Simulation summary

Within DFT (PBEsol), tetragonal LaYCuS4 (I4mm, #107) (at 15 GPa) is found to have a near-Fermi-level density of states (DOS, window half-width ≈ 0.2 eV) of 0.172 states/eV per atom.
fluorite-type PtSn2 (Fm-3m) was studied in DFT (PBEsol), where its near-Fermi-level density of states (DOS, window half-width ≈ 0.2 eV) equals 0.335 states/eV per atom and its average vF equals 9.278 10⁵ m/s.
orthorhombic Ba2Si3 (Imm2, #44) (on the lattice of Ba2Ge3) was studied in DFT (r2SCAN), where its near-Fermi-level density of states (DOS, window half-width ≈ 0.2 eV) equals 0.576 states/eV per atom.
ψ-Au3In2 (+2% biaxial strain in the (0001) plane, other dimensions held) was studied in DFT (r2SCAN), where its near-Fermi-level density of states (DOS, window half-width ≈ 0.2 eV) equals 0.272 states/eV per atom and its average in-plane stress (σxx + σyy)/2 (tensile > 0) equals 3.646 GPa.
Within PBE+D3(BJ), NbPtSe2Te2 (P2/m) (on the lattice of VPtSe2Te2) is found to have a near-Fermi-level density of states (DOS, window half-width ≈ 0.2 eV) of 0.592 states/eV per atom.
GaAlNSb (P3m1) was studied in DFT (r2SCAN), where its near-Fermi-level density of states (DOS, window half-width ≈ 0.2 eV) equals 0.313 states/eV per atom.
cubic TiWRh4 (F-43m, #216) (on the lattice of TiWCo4) was studied in DFT (PBE), where its near-Fermi-level density of states (DOS, window half-width ≈ 0.2 eV) equals 1.124 states/eV per atom.
Within DFT (r2SCAN), Mo2Ir (Fm-3m) is found to have a near-Fermi-level density of states (DOS, window half-width ≈ 0.2 eV) of 0.852 states/eV per atom and an average vF of 4.018 10⁵ m/s.
Within DFT (r2SCAN), TiNbGe2Si2 (C2) is found to have a near-Fermi-level density of states (DOS, window half-width ≈ 0.2 eV) of 0.274 states/eV per atom.
tetragonal HgBa2CuO4 (P4/mmm, #123) (+3% biaxial strain in the (001) plane, other dimensions held) was studied in DFT (LDA), where its near-Fermi-level density of states (DOS, window half-width ≈ 0.2 eV) equals 0.094 states/eV per atom, its E_strain equals 19.77 meV per atom and its average in-plane stress (σxx + σyy)/2 (tensile > 0) equals 5.749 GPa.
Within DFT (PBE), orthorhombic Cu5NiSn2 (Pmm2, #25) (-0.8% uniaxial strain along [010]) is found to have a near-Fermi-level density of states (DOS, window half-width ≈ 0.2 eV) of 0.345 states/eV per atom, an E_strain of 0.427 meV per atom and a σ (uniaxial, tension positive) of -1.216 GPa.
monoclinic PdPt3Ge2Si2 (Pm, #6) (+2.4% biaxial strain in the (001) plane, other dimensions held) was studied in revPBE, where its near-Fermi-level density of states (DOS, window half-width ≈ 0.2 eV) equals 0.273 states/eV per atom.
tetragonal ZrRuN2 (P4/mmm, #123) was studied in DFT (PBEsol), where its near-Fermi-level density of states (DOS, window half-width ≈ 0.2 eV) equals 0.740 states/eV per atom, its average vF equals 3.293 10⁵ m/s, its spin polarization around the Fermi energy equals -24.70 %, its VRH shear modulus G equals 84.00 GPa, its aggregate Young's modulus Y (VRH) equals 229.8 GPa and its c11 equals 419.2 GPa.
cubic RuSi2 (Fm-3m, #225) was studied in r2SCAN+rVV10, where its near-Fermi-level density of states (DOS, window half-width ≈ 0.2 eV) equals 0.690 states/eV per atom and its average vF equals 6.033 10⁵ m/s.
Within DFT (PBEsol), NiAl (Pnma) is found to have a near-Fermi-level density of states (DOS, window half-width ≈ 0.2 eV) of 0.368 states/eV per atom.
rhombohedral BaAg2Ga (R-3m, #166) was studied in DFT (PBE), where its near-Fermi-level density of states (DOS, window half-width ≈ 0.2 eV) equals 0.554 states/eV per atom and its average vF equals 5.630 10⁵ m/s.